1. Mg3CdTe4 (space group P-43m), Sc on Cd's site, an ordered alloy: HSE06 (remark: spin-orbit coupling matters here, and is left out; less sure for a partly filled d or f shell; the host's gap may be too narrow; this method missed its lab check) transition level above valence band (+1/0) 2.15 eV, transition level below conduction band (+1/0) 0.61 eV
2. corundum (aluminium oxide), complex formed by Ca on the Al site and Ca on the Al site (CaAl–CaAl), in its lowest form at each charge: HSE06 (remark: the pair may not be bound; not checked against measurements) transition level above valence band (-1/-2) 1.84 eV, pressure coefficient of the transition level's height above the valence band (-1/-2) 9 meV/GPa, pressure coefficient of the transition level's depth below the conduction band (-1/-2) 43 meV/GPa
3. 4H-carborundum, complex formed by Ti on the Si site and a C vacancy (TiSi–VC), in its lowest form at each charge: DD-r2SCAN (remark: the spin is unsure; not checked against measurements) transition level above valence band (+1/0) 1.50 eV, pressure coefficient of the transition level's height above the valence band (+1/0) -3 meV/GPa, pressure coefficient of the transition level's depth below the conduction band (+1/0) 6 meV/GPa
4. monoclinic hafnium dioxide, complex formed by C on the O site and Sn on the Hf site (CO–SnHf), on the O site with 3 Hf neighbours at a mean 2.08 Å, net spin 0 μB at charge +2 and 1 μB at charge +1, in a metastable form at charge +2: HISS (remark: one charge is never the lowest (negative U); this method missed its lab check) transition level above valence band (+2/+1) 2.80 eV, transition level below conduction band (+2/+1) 3.78 eV
5. wurtzite aluminium nitride, Mn on the Al site (MnAl), net spin 3 μB at charge +1 and 4 μB at charge 0: DD-r2SCAN transition level above valence band (+1/0) 1.61 eV, transition level below conduction band (+1/0) 5.03 eV
6. hafnium zirconate (space group Pc, No. 7), complex formed by Ga on the Hf site and an O vacancy (GaHf–VO), on the O site with 2 Hf + 1 Zr neighbours at a mean 2.11 Å, net spin 0 μB at charge -1 and 1 μB at charge -2: HISS (remark: this method missed its lab check) transition level above valence band (-1/-2) 5.84 eV, transition level below conduction band (-1/-2) 0.66 eV
7. rhombohedral bismuth triselenide (space group R-3m, No. 166), K interstitial defect (K<sub>i</sub>): r2SCAN+rVV10 with HSE06 band edges + a hydrogenic model with r2SCAN's band mass (remark: a lower state may be missing; spin-orbit coupling matters here, and is left out; this method missed its lab check) transition level above valence band (+1/0) 0.81 eV, transition level below conduction band (+1/0) 0.00 eV
8. Zn4SeS3 (space group P-43m), C on S's site, an ordered alloy: HSE06 (remark: a charge may not be stable; the host's gap may be too narrow) transition level above valence band (+3/+2) 0.33 eV, transition level below conduction band (+3/+2) 2.70 eV, transition level above valence band (+2/+1) 0.38 eV, transition level below conduction band (+2/+1) 2.65 eV, transition level above valence band (+1/0) 0.40 eV, transition level below conduction band (+1/0) 2.63 eV